First-principles data

| crystal | space group | theory | mixing energy relative to TaNO and NbNO in the C2/m structure [meV per atom] |
|---|---|---|---|
| ordered Ta0.25Nb0.75NO | Cm | GGA-PBE | 4.721 |